r²SCAN+rVV10 run on hydroxylated wurtzite ZnO(0001) with 5.6 bridging OH per nm², etch step *Zn + *OH + HF(g) + HF(g) → *Zn-F + HF(g) + H2O(g) (HF turning OH into H2O, with a second HF as the proton's relay), 1.08 nm² cell (remark: the polar slab has an unscreened field; the saddle covers only a later part of the step) finished: Zn-F distance at the transition state (a bond that the reaction forms) = 2.46 Å, F-H distance at the transition state (a bond that the reaction forms) = 1.04 Å, O-H distance at the transition state (a bond that the reaction forms) = 0.98 Å, F···H distance in the TS, shorter of the two bonds that break = 1.28 Å, transition-state F-H bond length, longer of the two bonds broken = 1.79 Å, O-Zn distance at the transition state (a bond that the reaction breaks, shortest of 3) = 2.07 Å